tetragonal AlCuI2Cl4 [I-42m]
functional: r²SCAN+rVV10
formation enthalpy: -0.98 eV atom⁻¹

monoclinic Cu3Cs2Se3 [Cm]
functional: r²SCAN+rVV10
formation enthalpy: -0.68 eV atom⁻¹

tetragonal Pt2MgCa [P4/mmm]
functional: DFT (r2SCAN)
formation enthalpy: -0.85 eV atom⁻¹

cubic Be4AgLi [F-43m]
functional: r²SCAN+rVV10
formation enthalpy: -0.04 eV atom⁻¹